According to LDA, a (010) slab of marcasite-type FeP2 (Pnnm, no. 58) (8.4 Å slab) (remark: doubtful) has a workfunction of 5.43 eV.

According to PBEsol, the (10-10) surface of 1T-RhTe2 (P-3m1) (13.5 Å film) has a workfunction of 4.72 eV.